Task: estimate the r2SCAN+U result for orthorhombic ZnMnSiO$_{4}$ (Cmcm).
Answer: mean Zn Bader volume 10.3 Å3, mean Mn Bader volume 9.7 Å3, mean Si Bader volume 2.8 Å3 and mean O Bader volume 13.5 Å3

Task: estimate the r2SCAN+rVV10 shifted to the HSE06 gap result for trigonal RbDySnCl$_{6}$ (P312).
Answer: ordinary-ray index of refraction at a wavelength of 589 nm 1.85 and RI at 589 nm (along c) 1.79

Task: estimate the DFT-r2SCAN result for monoclinic Co$_{2}$GeAs (P2$_{1}$/c).
Answer: absorption cross section per unit volume of a small sphere in water from 400 to 700 nm 12 μm²/μm³ and absorption cross section per unit volume of a small sphere in water from 700 to 1350 nm 3.3 μm²/μm³

Task: estimate the DFT-r2SCAN result for cubic Sc$_{4}$RhAg (F$\bar{4}$3m).
Answer: wavelength at the reflectance minimum 430 nm and reflectance at the local minimum of the reflection spectrum 46 %

Task: estimate the r2SCAN+U result for monoclinic CoRh$_{2}$IrO$_{8}$ (P2/m).
Answer: stiffness coefficient c$_{44}$ 126 GPa, stiffness coefficient c$_{55}$ 220 GPa, stiffness coefficient c$_{66}$ 125 GPa, stiffness coefficient c$_{15}$ 5.6 GPa, stiffness coefficient c$_{25}$ -14.9 GPa and stiffness coefficient c$_{35}$ 6.8 GPa

Q: What does DFT-r2SCAN give for Y2Ni3GaGe4 (P-4m2)?
A: The resistivity × MFP, worst axis is 30.6 ×10⁻¹⁶ Ω m².

Task: estimate the DFT-r2SCAN result for orthorhombic Rb$_{3}$TcO$_{3}$ (Cmcm).
Answer: energy offset ΔE to the next same-spin valence band 0.16 eV

Q: What does r2SCAN+rVV10 give for orthorhombic LaYC (Pmmn)?
A: The calculated bandgap energy is 0.00 eV.

Q: What does DFT-r2SCAN give for Ca5Zn2Sn5 (Immm)?
A: The distance between the nearest zinc and tin atoms is 2.75 Å, the smallest tin–tin separation d$_{min}$ is 3.05 Å and the distance between the nearest calcium and tin atoms is 3.06 Å.

Task: estimate the r2SCAN+rVV10 result for Ca6SbSe4 (Cmcm).
Answer: total DOS at the Fermi energy calculated with SOC 0.04 per eV per atom

Q: What does DFT-r2SCAN give for monoclinic YSc$_{3}$Se$_{6}$ (P2$_{1}$/m)?
A: The formation enthalpy is -1.99 eV atom⁻¹.

Q: What does DFT-r2SCAN give for YRu2Ga3 (Cmcm)?
A: The formation enthalpy is -0.52 eV atom⁻¹.

Q: What does DFT-r2SCAN give for HoBi2O4Br (P4/mmm) (remark: 4f levels left out)?
A: The band gap pressure coefficient is -36.5 meV/GPa, the calculated dE_g/d ln V is 2.47 eV, the calculated slope of the minimum direct gap vs. ln(V/V$_{0}$) is 1.69 eV and the B is 67.6 GPa.

Q: What does DFT-r2SCAN give for CaYNi (Cmcm)?
A: The formation enthalpy is -0.22 eV atom⁻¹.

Q: What does DFT-r2SCAN give for orthorhombic Ag$_{2}$MgScF$_{7}$ (Imm2)?
A: The principal component of the electric field gradient at the magnesium site is -1.06 ×10²¹ V/m², the asymmetry parameter η of the Mg EFG tensor is 0.11, the absolute value of the nuclear quadrupole coupling constant of magnesium is 5.10 MHz, the highest pure quadrupole resonance frequency of magnesium is 1.53 MHz, the principal component of the electric field gradient at the scandium site is 2.21 ×10²¹ V/m² and the asymmetry parameter η of the Sc EFG tensor is 0.59.

Task: estimate the r2SCAN+rVV10 result for monoclinic Sr$_{2}$CdO$_{2}$I$_{2}$ (P2$_{1}$/c).
Answer: mean Bader charge on strontium atoms 1.58 e, mean Bader charge on cadmium atoms 1.03 e, mean Bader charge on oxygen atoms -1.38 e and mean Bader charge on iodine atoms -0.72 e